With r2SCAN+rVV10, we obtain for a top Ca atom (originally bonded to 7 F) carrying 1 PMe3 on CaF<sub>2</sub> surface with (111) orientation (A = 1.52 nm² per surface cell) a net Bader charge on the Ca atom of 1.68 e, a combined Bader charge of the ligands of 0.06 e, a Ca atom outward displacement of 0.08 Å, a shortest Ca–surface bond length of 2.36 Å and a N<sub>b</sub>(Ca–surface), remaining of 7.
With r2SCAN, we obtain for gallium-site calcium (Ca<sub>Ga</sub>) in zinc blende gallium phosphide [F-43m, cubic] (remark: this charge state isn't settled) a Bader charge on Ca for defect charge state q = +1 of 1.42 e.
With r2SCAN, we obtain for Ca on Mg's site in MgZnO2 [Pmc21] (an ordered alloy) a Bader charge on Ca for defect charge state q = 0 of 1.53 e.